Computed values

- CrOBr⁻ formation by gas-phase elimination of atomic O from CrO2Br⁻: ωB97M-V//ωB97X-D3(BJ) (remark: not checked against measurements; unsure, as CCSD(T) disagrees) fragmentation energy at 0 K 5.83 eV
- AlCl3 at the mono-H-terminated Si(111) surface, one H per topmost Si, coverage 0.87 per nm², intact: r2SCAN+rVV10 net atoms-in-molecules (Bader) charge on the adsorbate -0.01 e, ΔE_vac on adsorption 0.78 eV
- amorphous In-Ga-Zn-O (In:Ga:Zn = 2:1:3), O atom (neighbours Zn at 2.03 Å (which has 4 O), In at 2.08 Å (4 O), In at 2.25 Å (4 O), In at 2.31 Å (6 O); 2.71 Å from the defect) at an O vacancy (charge +1; the missing O was bonded to 2 In, 1 Ga and 1 Zn; nearest metals In at 1.9 Å, Zn at 2.2 Å, Ga at 2.3 Å, In at 2.8 Å and Zn at 3.7 Å): r2SCAN meta-GGA (remark: not checked against measurements; a learned potential made the glass; this form is never the stable one in HSE06) ¹⁷O Fermi contact term -63.4 MHz, smallest-magnitude principal value of the ¹⁷O hyperfine tensor -51.7 MHz, principal ¹⁷O HFCC (middle in magnitude) -52.2 MHz, largest-magnitude principal value of the ¹⁷O hyperfine tensor -86.3 MHz
- OH-terminated amorphous SiO2 (4.1 OH nm⁻²), surface O atom (bonded to Si, and to In of the adsorbate; 0.4 Å below the adsorbate-free surface's top heavy atom; one of 2 alike) beside the adsorbed product of the step O-H* + O-InMe2* → (O)2InMe* + CH4 (earlier: InMe3 binds at O-H and loses Me as CH4), coverage 0.69 per nm²: HSE06 ΔSCF on r2SCAN+rVV10 geometries (remark: its lab check passed, but had no case like this; one small patch, and a learned potential made the glass; the surface is metastable, as it has a lower form; the product may have lower forms) O 1s binding energy (referenced to the vacuum level of the adsorbate-free surface, calibrated to one measured line) 536.68 eV, O 1s chemical shift referenced to the substrate's own O 1s line -1.49 eV
- the reaction CHCCH* → CHCC* + H* on Mo/Si-terminated tetragonal MoSi2(110): r2SCAN+rVV10//rev-vdW-DF2 (remark: the same calculation in rev-vdW-DF2 missed its lab check; a much lower path may exist) ETS − EIS, with the adsorbed reactant as initial state 1.68 eV
- ilmenite CdTiO3, stress-free, space group R-3: r2SCAN+rVV10 (remark: not checked against measurements; the ilmenite-type cell's phonons weren't tested) shortest cell length 5.236 Å, second-longest unit-cell edge 5.236 Å, longest unit-cell edge 14.794 Å, volume per formula unit 58.54 Å³, maximum displacement d_max from ideal sites 0.03 Å
- clean TiN(100) surface, ordered monolayer of the carboxylic acid C13H26O2 (R-COOH → RCOO* + ½ H2, R = dodecyl), 4.48 molecules per nm², 2 per cell: rev-vdW-DF2 (remark: not checked against measurements) per-molecule reaction energy ΔEr (from the uncoated surface and gaseous reactant, ΔEr < 0 favorable) -3.25 eV, reaction energy per unit area relative to the uncoated surface and gas-phase molecules (negative = favorable) -14.6 eV/nm², WF of the uncoated surface 3.19 eV
- the third transition state in the aqueous cleavage of the Ti-O bond of Ti(OH)2F-OTi(OH)3 (a cluster model of TiO2) by HF with H3O⁺, 3 further explicit waters, etchant at 1 mol/L, its parts already together, a path on which the metal first binds the new group; at this point: Ti-O breaks: B3LYP-D4/C-PCM length of the Ti–O bond to the leaving group 3.264 Å, magnitude of the imaginary wavenumber 64 cm^-1
- amorphous Al2O3 with 7.2 OH per nm², MoO2Cl2 adsorbed on a full inhibitor layer of isopropanol (bound by iPrOH + OH* → C3H7O* + H2O; 3.6 per nm²), 1.11 nm² cell, gas at 10 Pa: transition-state theory on optB88-vdW//r2SCAN+rVV10 (remark: not checked against measurements; one patch of a glass that a learned potential made; the slab has a lower form; with estimated vibrations) log10 of the equilibrium fractional coverage by the intact molecule at 400 °C, ignoring reactions -10.1
- trisilicon tetranitride, lattice N atom given an initial recoil energy, β-Si3N4 structure, off the threefold axes, bonded to 3 Si, 182-atom cell at 0 K, kicked about 3° off the line of one of its bonds, towards that neighbour, 3° from pointing at a bonded neighbour, 90° from the c axis, on a line that passes 0.1 Å from the Si atom 1.7 Å ahead, one trajectory after a recoil of 46.9 eV: RPBE on r2SCAN geometries (remark: not checked against measurements) excess potential energy ΔE_pot over the pristine lattice at the trajectory's highest-energy snapshot 33.32 eV
- bare Rh(111), O atom (in C6H5CoO; bonded to C, and to Rh of the surface) of the adsorbed product of the step CoCp(CO)2 → Co(C5H5)(CO)* + CO*, coverage 1.01 per nm²: r2SCAN+rVV10 (remark: the product may have lower forms) O–C bond length 1.23 Å, d(O–Rh_surf) 2.19 Å, vertical offset Δz from the highest non-H atom of the pre-adsorption surface 2.1 Å
- monolayer MoS2, with one top S in 16 missing, etch step F2(g) → F (on 1 S) + F (on 3 Mo) (F2 breaking its F-F bond), 1.40 nm² cell: HSE06-D3(BJ)//r2SCAN+rVV10 (remark: its k-points omit Γ, so the gap may be too wide) calculated pre-reaction bandgap of the thin slab with surface states 1.68 eV, pre-reaction highest occupied energy level of the slab with respect to vacuum -6.28 eV, pre-reaction lowest unoccupied energy level of the slab with respect to vacuum -4.60 eV, calculated E_gap (thin slab, incl. surface states, products adsorbed) 1.66 eV
- 4H-SiC (space group P63mc), N on C's site, 4H polytype, charge +1, C3v symmetry: PBEsol at r2SCAN's lattice ⟨d(N–Si)⟩ over 4 Si neighbors of the defect N 1.908 Å
- one Au atom on defect-free freestanding single-layer GaSe: RPBE on r2SCAN+rVV10 geometries (remark: not checked against measurements; may not be converged; a trap on the path costs more to leave) trans-sheet penetration energy barrier measured from the as-landed position 1.10 eV
- CCHCHCHCC adsorbed on the Si-terminated (112) surface of tetragonal WSi2: RPBE//rev-vdW-DF2 (remark: the same calculation in rev-vdW-DF2 missed its lab check) formation energy w.r.t. CH4(g) + H2(g) 9.29 eV
- Cl_O in amorphous In-Ga-Zn-O (In:Ga:Zn = 5:1:3), at an O site originally bonded to Ga at 1.79 Å, Zn at 1.88 Å, In at 2.10 Å: r2SCAN meta-GGA (remark: a learned potential made the glass; not checked against measurements; one site in one model) O-vacancy filling reaction energy vs. ½Cl2 (q_empty = 0, q_filled = +1, EF at CBM, favorable below zero) -1.79 eV, O-vacancy filling reaction energy vs. ½Cl2 (q_empty = +2, q_filled = +1, EF at CBM, favorable below zero) -0.72 eV